Computed values

Calculations on Ba$_2$Lu$_2$O$_5$ (Ima2) (at 300 K) with DFT (r2SCAN) yield a cubic-to-harmonic force ratio in percent at classical thermal displacements of 17, a four-phonon scattering as a percentage of all scattering of heat-carrying phonons of 10 and a tunnelling contribution as a percentage of thermal conductivity of 14.
Calculations on Nb2Ru3Sn2 (R3m) (at 300 K) with DFT (r2SCAN) yield a cubic-to-harmonic force ratio in percent at classical thermal displacements of 13, a four-phonon scattering as a percentage of all scattering of heat-carrying phonons of 3 and a tunnelling contribution as a percentage of thermal conductivity of 1.